At the transition-state theory on optB88-vdW//r2SCAN+rVV10 level, the reaction Mo(MeCp)(CO)2(NO) → Mo(MeCp)(CO)(NO)* + CO (Mo(MeCp)(CO)2(NO) = dicarbonyl(methylcyclopentadienyl)(nitrosyl)molybdenum) at a full inhibitor layer of acetylacetone (enol) (bound by Hacac + NH2* → C5H7O2* + NH3; 3.4 per nm²), less one molecule per cell, on a-Si3N4 surface bearing 4.3 NH2 groups and 4.3 NH groups per nm² (1.16 nm² cell, gas at 10 Pa) (remark: not checked against measurements; an unconfirmed saddle; its edge-sharing tetrahedra may be unusually reactive; one patch of a glass that a learned potential made; the slab has a lower form; with estimated vibrations) shows a log10 of the net rate per site in s⁻¹, ignoring competing reactions (150 °C) of -18.7, a log10 of the net rate per site in s⁻¹, ignoring competing reactions (250 °C) of -15.4 and a log10 of the net rate per site in s⁻¹, ignoring competing reactions (350 °C) of -13.2.
According to transition-state theory on HSE06-D3(BJ)//r2SCAN+rVV10, the reaction [C5H9O2]* + Ru(tmm)(CO)3 → [C5H9O2]Ru(tmm)(CO)2* + CO (Ru(tmm)(CO)3 = tricarbonyl(trimethylenemethane)ruthenium) at a full inhibitor layer of pivalic acid (bound by tBuCOOH + OH* → C5H9O2* + H2O; 2.8 per nm²), less one molecule per cell, on amorphous SiO2 surface bearing 4.1 OH groups per nm² (1.45 nm² cell, gas at 10 Pa) (remark: not checked against measurements; an unconfirmed saddle; one patch of a glass that a learned potential made; the slab has a lower form; with estimated vibrations) has a log10 of the net rate per site in s⁻¹, ignoring competing reactions (150 °C) of -14.1, a log10 of the net rate per site in s⁻¹, ignoring competing reactions (250 °C) of -11.6 and a log10 of the net rate per site in s⁻¹, ignoring competing reactions (350 °C) of -9.8.
According to transition-state theory on r2SCAN+rVV10, the reaction HfCp2Me2 → C12H15Hf* + H* (by C-H scission; HfCp2Me2 = bis(cyclopentadienyl)dimethylhafnium) at a full inhibitor layer of pyridine (bound by pyridine → pyridine*; 2.5 per nm²), less one molecule per cell, on clean (0001) surface of ruthenium (1.57 nm² cell, gas at 10 Pa) (remark: not checked against measurements; with estimated vibrations) has a log10 of the net rate per site in s⁻¹, ignoring competing reactions (150 °C) of 4.1, a log10 of the net rate per site in s⁻¹, ignoring competing reactions (250 °C) of 4.1 and a log10 of the net rate per site in s⁻¹, ignoring competing reactions (350 °C) of 4.1.
At the transition-state theory on rev-vdW-DF2//r2SCAN+rVV10 level, the reaction MoOCl4 → MoOCl3* + Cl* at a full inhibitor layer of acetic acid (bound by AcOH → C2H3O* + O* + ½ H2; 3.9 per nm²) on clean (110) surface of molybdenum (1.54 nm² cell, gas at 10 Pa) (remark: not checked against measurements; from a constrained structure, not a true saddle; other bonds change too; with estimated vibrations) shows a log10 of the net rate per site in s⁻¹, ignoring competing reactions (250 °C) of 4.2, a log10 of the net rate per site in s⁻¹, ignoring competing reactions (400 °C) of 4.1 and a log10 of the net rate per site in s⁻¹, ignoring competing reactions (550 °C) of 3.5.
At the transition-state theory on optB88-vdW//r2SCAN+rVV10 level, the reaction [C2H2N3]* + MoO2Cl2 → Cl* + [C2H2N3]MoO2Cl* at a full inhibitor layer of 1,2,4-triazole (bound by triazole → C2H2N3* + ½ H2; 5.6 per nm²), less one molecule per cell, on clean TiN (100) facet (1.78 nm² cell, gas at 10 Pa) (remark: not checked against measurements; in the adsorbed product the ligand only bridges to the surface; the product can fall back, so it assumes a further step that takes 1 s; with estimated vibrations) shows a log10 of the net rate per site in s⁻¹, ignoring competing reactions (250 °C) of 1.8, a log10 of the net rate per site in s⁻¹, ignoring competing reactions (400 °C) of 1.1 and a log10 of the net rate per site in s⁻¹, ignoring competing reactions (550 °C) of -1.1.
At the transition-state theory on optB88-vdW//r2SCAN+rVV10 level, the reaction Ta(NMe2)5 → C10H29N5Ta* + H* (by C-H scission; Ta(NMe2)5 = pentakis(dimethylamido)tantalum) on clean (0001) surface of cobalt (0.84 nm² cell, gas at 10 Pa) (remark: r2SCAN+rVV10 missed its lab check on sticking probabilities; assumes that the H is carried off; crowded by its periodic images) shows a log10 of the net rate per site in s⁻¹, ignoring competing reactions (150 °C) of 4.1, a log10 of the net rate per site in s⁻¹, ignoring competing reactions (250 °C) of 4.1, a log10 of the net rate per site in s⁻¹, ignoring competing reactions (350 °C) of 4.0 and a log10 of the net rate per site in s⁻¹, ignoring competing reactions (450 °C) of 4.0.
According to transition-state theory on rev-vdW-DF2//r2SCAN+rVV10, the reaction [C5HF6O2]* + Mo(CO)6 → [C5HF6O2]Mo(CO)5* + CO at a full inhibitor layer of hexafluoroacetylacetone (enol) (bound by Hhfac + OH* → C5HO2F6* + H2O; 2.7 per nm²) on amorphous Al2O3 surface bearing 7.2 OH groups per nm² (1.11 nm² cell, gas at 10 Pa) (remark: not checked against measurements; from a constrained structure, not a true saddle; one patch of a glass that a learned potential made; the slab has a lower form; with estimated vibrations) has a log10 of the net rate per site in s⁻¹, ignoring competing reactions (150 °C) of -19.4, a log10 of the net rate per site in s⁻¹, ignoring competing reactions (250 °C) of -15.7 and a log10 of the net rate per site in s⁻¹, ignoring competing reactions (350 °C) of -13.2.
According to transition-state theory on r2SCAN+rVV10, the reaction Ru(tmm)(CO)3 → Ru(tmm)(CO)2* + CO (Ru(tmm)(CO)3 = tricarbonyl(trimethylenemethane)ruthenium) at a full inhibitor layer of ethanol (bound by EtOH + OH* → C2H5O* + H2O; 5.9 per nm²), less one molecule per cell, on amorphous HfO2 surface bearing 6.7 OH groups per nm² (1.19 nm² cell, gas at 10 Pa) (remark: not checked against measurements; one patch of a glass that a learned potential made; with estimated vibrations) has a log10 of the net rate per site in s⁻¹, ignoring competing reactions (150 °C) of -22.7, a log10 of the net rate per site in s⁻¹, ignoring competing reactions (250 °C) of -18.3 and a log10 of the net rate per site in s⁻¹, ignoring competing reactions (350 °C) of -15.3.
According to transition-state theory on rev-vdW-DF2//r2SCAN+rVV10, the reaction [C4H12NSi]* + Ru(tmm)(CO)3 → [C4H12NSi]Ru(tmm)(CO)2* + CO (Ru(tmm)(CO)3 = tricarbonyl(trimethylenemethane)ruthenium) at a full inhibitor layer of bis(dimethylamino)dimethylsilane (bound by SiMe2(NMe2)2 + H* → SiC4H12N* + C2H7N; 3.1 per nm²) on amorphous Ta2O5 surface bearing 4.7 OH groups per nm² (1.27 nm² cell, gas at 10 Pa) (remark: not checked against measurements; an unconfirmed saddle; one patch of a glass that a learned potential made; the slab has a lower form; with estimated vibrations) has a log10 of the net rate per site in s⁻¹, ignoring competing reactions (150 °C) of -18.5, a log10 of the net rate per site in s⁻¹, ignoring competing reactions (250 °C) of -15.1 and a log10 of the net rate per site in s⁻¹, ignoring competing reactions (350 °C) of -12.8.
According to transition-state theory on r2SCAN+rVV10, the reaction Hf(NEtMe)4 → Hf(NEtMe)3* + NEtMe* (Hf(NEtMe)4 = tetrakis(ethylmethylamido)hafnium) at a full inhibitor layer of 3-hexyne (bound by hexyne → C6H9* + ½ H2; 3.4 per nm²) on clean (110) surface of tungsten (1.48 nm² cell, gas at 10 Pa) (remark: not checked against measurements; from a constrained structure, not a true saddle; the final products' energy is unknown; with estimated vibrations) has a log10 of the net rate per site in s⁻¹, ignoring competing reactions (150 °C) of -65.3, a log10 of the net rate per site in s⁻¹, ignoring competing reactions (250 °C) of -54.2 and a log10 of the net rate per site in s⁻¹, ignoring competing reactions (350 °C) of -46.6.
According to transition-state theory on rev-vdW-DF2//r2SCAN+rVV10, the reaction BuPO3H2* → BuPO3H2 at a full inhibitor layer of butylphosphonic acid (bound by BuPO3H2 + OH* → PC4H10O3* + H2O; 3.4 per nm²) on amorphous TiO2 surface bearing 4.1 OH groups per nm² (1.46 nm² cell) (remark: r2SCAN+rVV10 missed its lab check on layers' densities and losses; from a constrained structure, not a true saddle; one patch of a glass that a learned potential made; the loss may only thin the layer; with estimated vibrations) has a log10 of the net rate per site in s⁻¹, ignoring competing reactions (150 °C) of -8.2, a log10 of the net rate per site in s⁻¹, ignoring competing reactions (250 °C) of -2.5, a log10 of the net rate per site in s⁻¹, ignoring competing reactions (350 °C) of 1.2 and a log10 of the net rate per site in s⁻¹, ignoring competing reactions (450 °C) of 4.0.
At the transition-state theory on r2SCAN+rVV10 level, the reaction Hf(NEtMe)4 → Hf(NEtMe)3* + NEtMe* (Hf(NEtMe)4 = tetrakis(ethylmethylamido)hafnium) on clean (100) surface of copper (1.01 nm² cell, gas at 10 Pa) (remark: this method missed its lab check on sticking probabilities; crowded by its periodic images; the product can fall back, so it assumes a further step that takes 1 s) shows a log10 of the net rate per site in s⁻¹, ignoring competing reactions (150 °C) of 4.0, a log10 of the net rate per site in s⁻¹, ignoring competing reactions (250 °C) of 3.6, a log10 of the net rate per site in s⁻¹, ignoring competing reactions (350 °C) of 2.2 and a log10 of the net rate per site in s⁻¹, ignoring competing reactions (450 °C) of -0.5.